First-principles data

When the recoil ejection of P from the surface of bare InP(110) (kick 25° from the outward normal at a random open azimuth to the P atom, which has 3 P-In bonds to the surface and lies 0.01 Å below the highest atom, 1.47 nm² cell at 0 K, one trajectory after a recoil of 7.278 eV) is calculated with r2SCAN molecular dynamics, the backward pull on the P atom 9.49 fs into the trajectory is 1.97 eV/Å, the backward pull on the P atom 18.42 fs into the trajectory is 2.73 eV/Å, the backward pull on the P atom 28.58 fs into the trajectory is 2.40 eV/Å, the backward pull on the P atom 42.19 fs into the trajectory is 1.63 eV/Å, the backward pull on the P atom 57.36 fs into the trajectory is 1.37 eV/Å and the backward pull on the P atom 79.19 fs into the trajectory is 0.98 eV/Å.